Computed values

r2SCAN meta-GGA predicts that Pd<sub>2</sub>Sn<sub>3</sub>Pb [Pn-3m, no. 224] has a K<sub>0</sub> of 82 GPa.
DFT (PBEsol) predicts that Y<sub>3</sub>CuO [P4/mbm, no. 127] has a K<sub>0</sub> of 88 GPa.
DFT (PBEsol) predicts that Rb<sub>2</sub>Se<sub>5</sub> [C2/m, no. 12] has a K<sub>0</sub> of 18 GPa.
HSE06 hybrid DFT predicts that Mo<sub>2</sub>RhCo [P4/mmm, no. 123] has a K<sub>0</sub> of 299 GPa.
PET-OMAD-S (machine-learned potential) gives Ba2Zn2Pb [C2/c] a K<sub>0</sub> of 28 GPa.
MACE-MPA-0 (machine-learned potential) predicts that Mo<sub>2</sub>Nb<sub>2</sub>CN [P3m1, no. 156] has a K<sub>0</sub> of 272 GPa.
SevenNet-0 (machine-learned potential) gives CsGaCl<sub>3</sub> [Pm-3m, no. 221] (relaxed from P1) a K<sub>0</sub> of 27 GPa.
PET-MAD-S 1.6 (machine-learned potential) gives Cs2ZrClBr5 [I4mm] a K<sub>0</sub> of 11 GPa.